Simulation summary

CaRhNiPb2 [I-4m2, No. 119] by HSE06 hybrid DFT => calculated energy gap 0.00 eV
W2GaP [P4mm, No. 99] by DFT-LDA => calculated energy gap 0.00 eV
Ca2PtB [R3m] by HISS+SOC => calculated energy gap 0.00 eV
Pt3GeSi2 [C222], on the lattice of Pt3PdSi2 by AM05 => calculated energy gap 0.00 eV
Mg3Hf3Cu3Zn2In [Imm2, No. 44] by BEEF-vdW => calculated energy gap 0.00 eV
Ta3Nb4 [I4/mmm], +1.5% biaxial strain in the (110) plane, other dimensions held by HSE06 hybrid DFT => calculated energy gap 0.00 eV
Pt3Ag [Cmmm, No. 65] by HSE06 hybrid DFT => calculated energy gap 0.00 eV
Cs2SeI4 [I4/mmm, No. 139], +3% biaxial strain parallel to (001) by DD-RSH-CAM => calculated energy gap 3.71 eV
BaAgCuZn [R3m, No. 160] by HSEsol => calculated energy gap 0.00 eV
PbZn3Se2STe [Cm] by DFT (PBEsol) => calculated energy gap 1.06 eV
CsNaPH [P3m1], at 1 GPa by optB88-vdW => calculated energy gap 1.34 eV
LaTiN2 [P4/mmm, No. 123] by HSE06 hybrid DFT => calculated energy gap 0.00 eV
ZrMo2AlN4 [P3m1, No. 156], in the WMo2AlN4 lattice by HISS+SOC => calculated energy gap 0.00 eV
Sn2HfGeN4 [Cm, No. 8] by OFR2 => calculated energy gap 1.26 eV
OsTeSe [Pmn21, No. 31], in the FeTeSe lattice by GW (G0W0 from HSE06) => calculated energy gap 1.09 eV
Li2GeMoN4 [I-4, No. 82] by HSE06 hybrid DFT => calculated energy gap 2.84 eV